Computed values

DD-RSH-CAM gives Cd on Si's site in Si2CN4 [Aea2] a minimum Cd–N interatomic distance in charge state -1 of 2.08 angstrom, an off-center distance of the Cd dopant, charge state -1 of 0.64 angstrom, a minimum Cd–N interatomic distance in charge state -2 of 2.10 angstrom, an off-center distance of the Cd dopant, charge state -2 of 0.46 angstrom, a minimum Cd–N interatomic distance in charge state -4 of 2.12 angstrom and an off-center distance of the Cd dopant, charge state -4 of 0.43 angstrom. HSE06 predicts that Cd_{B} in monoclinic Al7BN8 [#8] (alloy with ordered site occupancies) has a minimum Cd–N interatomic distance in charge state -3 of 2.19 angstrom and an off-center distance of the Cd dopant, charge state -3 of 0.06 angstrom. DD-RSH-CAM predicts that Cd_{B} in c-BN (remark: this charge state isn't settled) has a minimum Cd–N interatomic distance in charge state +2 of 1.94 angstrom, an off-center distance of the Cd dopant, charge state +2 of 0.00 angstrom, a minimum Cd–N interatomic distance in charge state +1 of 1.92 angstrom, an off-center distance of the Cd dopant, charge state +1 of 0.00 angstrom, a minimum Cd–N interatomic distance in charge state -1 of 1.93 angstrom and an off-center distance of the Cd dopant, charge state -1 of 0.01 angstrom. r2SCAN gives Cd_{Sc} in monoclinic Al7N8Sc [#8] (alloy with ordered site occupancies) (remark: this charge state isn't settled) a minimum Cd–N interatomic distance in charge state +1 of 2.08 angstrom and an off-center distance of the Cd dopant, charge state +1 of 0.09 angstrom.